DFT results

Formula & Space group & Case & Functional & Result \\
\hline
2H-NbS$_2$ & - & +2% uniaxial strain along [11-20] & rVV10 & density of states within about 0.2 eV of the Fermi level 0.979 states/eV per atom; energy relative to the unstrained cell 3.467 meV/atom; uniaxial stress, positive in tension 2.714 GPa \\
NiAl$_5$ & P$\bar{3}$m1 & - & SCAN & density of states within about 0.2 eV of the Fermi level 0.366 states/eV per atom \\
YRhP & P$\bar{6}$2m & - & r2SCAN & density of states within about 0.2 eV of the Fermi level 0.664 states/eV per atom \\
Hf$_4$RhAg & P4/mmm & - & PBEsol & density of states within about 0.2 eV of the Fermi level 0.538 states/eV per atom; shear modulus (Hill average) 58.89 GPa; Young's modulus (Hill average) 154.9 GPa; elastic constant C11 210.5 GPa; elastic constant C12 105.0 GPa; elastic constant C13 113.5 GPa \\
W2TaMo3 & Cmm2 & on the lattice of Ti2TaMo3 & r2SCAN+SOC & density of states within about 0.2 eV of the Fermi level 0.455 states/eV per atom \\
Zr3S3Se2Te & P3m1 & -1.6% biaxial strain in the (0001) plane & r2SCAN+D3(BJ)+SOC & density of states within about 0.2 eV of the Fermi level 0.176 states/eV per atom; energy relative to the unstrained cell 4.994 meV/atom; mean in-plane stress, positive in tension -2.112 GPa \\
Au$_3$In & Pm$\bar{3}$m & - & LDA & density of states within about 0.2 eV of the Fermi level 0.326 states/eV per atom; mean Fermi velocity 11.25 10⁵ m/s \\
AuNiO$_2$ & R$\bar{3}$m & - & HSE06 & density of states within about 0.2 eV of the Fermi level 0.308 states/eV per atom; spin polarisation near the Fermi level 78.93 %; largest spin moment on one atom 1.435 μB \\
MgTiRuIr & F$\bar{4}$3m & - & HSE06 & density of states within about 0.2 eV of the Fermi level 0.485 states/eV per atom; mean Fermi velocity 6.149 10⁵ m/s; shear modulus (Hill average) 97.68 GPa; Young's modulus (Hill average) 253.0 GPa; elastic constant C11 346.5 GPa; elastic constant C12 135.4 GPa \\
CaNiSiGe$_2$ & I4mm & - & MS0 & density of states within about 0.2 eV of the Fermi level 0.315 states/eV per atom \\
Zr$_2$CuP & Amm2 & - & r2SCAN+rVV10 & density of states within about 0.2 eV of the Fermi level 0.540 states/eV per atom; mean Fermi velocity 4.166 10⁵ m/s; Drude plasma energy (mean over directions) 3.942 eV; resistivity times mean free path, ρλ (mean over directions) 13.94 10⁻¹⁶ Ω m² \\
Co$_5$Ni & P4/mmm & - & r2SCAN+rVV10 & density of states within about 0.2 eV of the Fermi level 0.758 states/eV per atom; spin polarisation near the Fermi level -65.22 %; largest spin moment on one atom 1.953 μB \\